r²SCAN gives the B_C–O_C pair in diamond (C) (lowest-energy structure taken separately for each charge) (remark: the spin is unsure) a transition level above valence band (0/-1) of 2.83 eV, a pressure coefficient of the transition level's height above the valence band (0/-1) of 11 meV/GPa and a pressure coefficient of the transition level's depth below the conduction band (0/-1) of -5 meV/GPa.